DFT results

crystal; symmetry; case; observed; method; remark; result
YFe4Ge2; P42/mnm; (100) surface, 7.1 Å film; -; PET-OMat-S (machine-learned potential); -; surface energy 1.7 J/m²
HgZn5Se6; P1; neutral selenium-site vacancy (site 3 of 6), relative to the pure elements, supercell of 24 atoms; -; PBEsol; -; defect formation energy 1.7 eV
InAl4AsSb4; R3m; neutral antisite aluminum on the arsenic sublattice, 70-atom host supercell; -; HSE06; -; largest spin moment on one atom 0.120 μB
HfTiSe4; P2/m; -; -; r2SCAN+D3(BJ); doubtful: the gap is so narrow that the bands may be crossed or inverted; theoretical band gap 0.1 eV
Pb4Sn4Se3Te5; Cm; -; -; r2SCAN; -; "lattice constant a 15.45 Å; lattice constant b 8.923 Å; lattice constant c 7.851 Å"
CaZrO3; -; (010) film, about 10 Å thick (on the ordered crystal's own axes), with Zn for the outermost Ca; -; HISS; -; theoretical band gap 4.5 eV
Sr2Bi2O2Te3; C2/m; neutral Te-on-Bi antisite, 27-atom cell, from the pure elements; -; r2SCAN; -; defect formation energy 1.7 eV
In2MnZr2Se6; C2/m; -; -; HLE16; -; net moment 0.5 μB per atom
Ni2Cu7; P-31m; neutral antisite nickel on the copper sublattice (next to 6 Cu and 6 Ni), Ni-rich environment, 27 atoms per supercell; -; HSE06; doubtful: it includes the strain energy of another functional's geometry; defect formation energy 0.3 eV
Zr2Ta2MoC5; C2/m; neutral C interstitial, 30-atom cell; -; r2SCAN+SOC; -; density of states within about 0.4 eV of the Fermi level 0.309 states/eV per atom
Au2Cu3InSn6; P-3m1; (10-10)-oriented surface, t_film = 7.4 Å; -; HSE12; doubtful; density of states within about 0.2 eV of the Fermi level 0.271 states/eV per atom
CuAu-ordered copper aluminum diselenide; -; -; CuAlSe2 (chalcopyrite, I-42d): band gap = 2.67 eV (298 K); DD-r2SCANH; -; "theoretical widest gap near the Fermi level 2.587 eV; theoretical gap between filled and empty levels 2.587 eV"
K2NiF4-type dicalcium silicate; -; calcium-site yttrium, 1 of 10 replaced; -; HSE06; -; "theoretical widest gap near the Fermi level 5.511 eV; theoretical gap between filled and empty levels 0.000 eV"
Zr4CoGa; P4/mcc; (101)-oriented surface, t_film = 8.3 Å; -; HSE06; doubtful: it includes the strain energy of another functional's geometry; surface energy 1.8 J/m²
TiVO4; Pmc2_1; (010)-oriented surface, t_film = 8.7 Å; -; BEEF-vdW; -; work function 5.5 eV
Hf4S7Se; Cm; -; -; MACE-MPA-0+D3(BJ) (machine-learned potential); -; volume 22 Å³ per atom